Computed values

Task: estimate the DFT-PBEsol result for the band of the scissor of OH2 bonded to Mg (one mode per cell) at the reacting site before the step Mg-O-H* + HfCl4 → Mg-O-HfCl3* + HCl (earlier: MgCp2 binds at O-H and loses Cp as CpH, then H2O replaces the grafted group's Cp with OH, releasing CpH) on α-cristobalite SiO2(101) with 4.9 single silanols per nm² (1.6 nm² cell) (remark: such values missed their lab check in r2SCAN+rVV10; other bonds also changed, which the equation doesn't show).
Answer: harmonic frequency 1574 cm⁻¹